According to HSE12, Sn₃Ge₇Si₂ [Cm, monoclinic] has a DOS near EF (about ±0.4 eV) of 0.006 states/eV per atom.

At the GGA-PBEsol level, Pb substituting for Bi in YZrBi [I4/mmm] (1 in 10) shows a DOS near EF (about ±0.4 eV) of 0.935 states/eV per atom.

At the HSE level, ordered W₃Se₁.₅S₀.₅ [Amm2, orthorhombic] shows a DOS near EF (about ±0.4 eV) of 0.660 states/eV per atom.

At the HSE level, neutral antisite Sn on the Fe sublattice in Sr₃Fe₂SnO₉ [P3̄, trigonal] (supercell size: 45 atoms) shows a DOS near EF (about ±0.4 eV) of 0.035 states/eV per atom, a spin polarization ratio near the Fermi energy of 99.50 %, a total spin moment per cell of 20 μB and a largest atomic spin magnetic moment of 3.669 μB.

At the r2SCAN+SOC level, Zr4N3 [P-1] shows a DOS near EF (about ±0.4 eV) of 0.366 states/eV per atom.

According to GGA-PBEsol, Mo₃Rh [Pm3̄n, cubic] has a DOS near EF (about ±0.4 eV) of 1.154 states/eV per atom, a polycrystalline shear modulus in the Voigt-Reuss-Hill approximation of 105.8 GPa, an E_Hill of 282.6 GPa, a c11 of 518.9 GPa, a c12 of 169.5 GPa and a c44 of 74.73 GPa.

According to r²SCAN, Fe₆Pt₅Ni [Immm, orthorhombic] has a DOS near EF (about ±0.4 eV) of 0.596 states/eV per atom, a spin polarization ratio near the Fermi energy of -48.43 % and a largest atomic spin magnetic moment of 3.148 μB.

At the GGA-PBEsol level, Ca₂CrPO₇ [Cm, monoclinic] shows a DOS near EF (about ±0.4 eV) of 0.232 states/eV per atom, a spin polarization ratio near the Fermi energy of 98.01 % and a largest atomic spin magnetic moment of 0.760 μB.

At the DFT-LDA level, the neutral Au vacancy (next to 1 Au and 2 Ga) in Sr₂Au₃Ga [Pmm2, orthorhombic] (supercell size: 24 atoms) shows a DOS near EF (about ±0.4 eV) of 0.522 states/eV per atom.

According to HSE, WTi₂SnS₈ [C2/m, monoclinic] has a DOS near EF (about ±0.4 eV) of 0.267 states/eV per atom.

At the r²SCAN level, a neutral N vacancy in Sr2NiAuN [P4/mmm] (30-atom cell) shows a DOS near EF (about ±0.4 eV) of 0.518 states/eV per atom.

At the WC level, CaLa₃Pt₂ [Pmc2₁, orthorhombic] shows a DOS near EF (about ±0.4 eV) of 0.971 states/eV per atom.

According to GGA-PBEsol, the neutral Pd vacancy (site 4 of 4) in V₂Pd₉Bi [P4/mmm, tetragonal] (supercell size: 24 atoms) has a DOS near EF (about ±0.4 eV) of 0.927 states/eV per atom, a spin polarization ratio near the Fermi energy of 52.02 %, a total spin moment per cell of 4.902 μB and a largest atomic spin magnetic moment of 1.239 μB.

At the HSE level, TaW₂Mo₂ [R3̄m, rhombohedral] shows a DOS near EF (about ±0.4 eV) of 0.346 states/eV per atom.

At the GGA-PBEsol level, Pt substituting for Rh in Rh₂AgSn₄ [R3̄m, rhombohedral] (site fraction 1/8) shows a DOS near EF (about ±0.4 eV) of 0.405 states/eV per atom.

At the MN15-L level, As substituting for In in D019 Ti₃In [P6₃/mmc, hexagonal] (x_As = 25%) shows a DOS near EF (about ±0.4 eV) of 0.978 states/eV per atom.

At the r²SCAN level, Sr₂MgIr₄Ge₃ [P4̄m2, tetragonal] shows a DOS near EF (about ±0.4 eV) of 0.356 states/eV per atom.

According to HSE12s, IrPd₃Ge₂Si₂ [Pm, monoclinic] has a DOS near EF (about ±0.4 eV) of 0.198 states/eV per atom.

At the r²SCAN level, the neutral Si vacancy in CaLa₂Si₂ [P4/mbm, tetragonal] (supercell size: 30 atoms) shows a DOS near EF (about ±0.4 eV) of 0.481 states/eV per atom.

According to mBEEF, Mg substituting for Ca (next to 8 Au, 4 Bi and 2 Ca) in Ca₂Au₃Bi [P6/mmm, hexagonal] (x_Mg = 8.33%) (remark: doubtful) has a DOS near EF (about ±0.4 eV) of 0.310 states/eV per atom.

According to GGA-PBEsol, ZrRuAl [P31m, trigonal] has a DOS near EF (about ±0.4 eV) of 0.683 states/eV per atom.

According to MS-PBEl, Bi substituting for Si (9-fold site) in Ta₅Si₃ (pentatantalum trisilicide) [Fmmm, orthorhombic] (site fraction 1/12) has a DOS near EF (about ±0.4 eV) of 0.406 states/eV per atom.

According to HSE, a neutral Rh vacancy in RhPtGa4 [P4/mmm] (48-atom cell) has a DOS near EF (about ±0.4 eV) of 0.373 states/eV per atom.

According to vdW-DF2, neutral antisite As on the Cu sublattice (9-fold site) in CaCu₈As₄ [I4/m, tetragonal] (supercell size: 26 atoms) has a DOS near EF (about ±0.4 eV) of 0.276 states/eV per atom.

At the r²SCAN level, neutral antisite Zn on the Zr sublattice in ZrZn₃ [P6₃/mmc, hexagonal] (supercell size: 24 atoms) shows a DOS near EF (about ±0.4 eV) of 0.430 states/eV per atom.

At the HSE level, Sb substituting for Si in La₂Cr₂CSi₂ [I4/mmm, tetragonal] (x_Sb = 25%) shows a DOS near EF (about ±0.4 eV) of 0.459 states/eV per atom.

According to GGA-PBEsol, a neutral Cu vacancy (site 2 of 6) in Mg3Cu8Zn [Cm] (36-atom cell) has a DOS near EF (about ±0.4 eV) of 0.356 states/eV per atom.

According to MS-PBEl, Ni substituting for Co (next to 12 Co) in Co₃Zn [P6̄m2, hexagonal] (x_Ni = 16.7%) has a DOS near EF (about ±0.4 eV) of 0.739 states/eV per atom, a spin polarization ratio near the Fermi energy of -52.51 %, a total spin moment per cell of 9.059 μB and a largest atomic spin magnetic moment of 1.871 μB.

At the r2SCAN+SOC level, Ga substituting for In in AuIn₂ [Fm3̄m, cubic] (site fraction 1/16) (remark: doubtful) shows a DOS near EF (about ±0.4 eV) of 0.295 states/eV per atom.

According to optPBE-vdW, a neutral V vacancy in SrVNiAs2 [I-4m2] (25-atom cell) has a DOS near EF (about ±0.4 eV) of 0.598 states/eV per atom, a spin polarization ratio near the Fermi energy of 1.81 %, a total spin moment per cell of 0.240 μB and a largest atomic spin magnetic moment of 0.093 μB.

At the GGA-PBEsol level, Zr substituting for Nb (site 1 of 2) in Hf₄Nb₂TiC₇ [Imm2, orthorhombic] (site fraction 1/4) shows a DOS near EF (about ±0.4 eV) of 0.228 states/eV per atom.

At the r2SCAN-L level, Ni₄ZnO₈ [R3̄m, rhombohedral] (remark: not the ground state) shows a DOS near EF (about ±0.4 eV) of 0.402 states/eV per atom, a spin polarization ratio near the Fermi energy of 18.74 % and a largest atomic spin magnetic moment of 1.506 μB.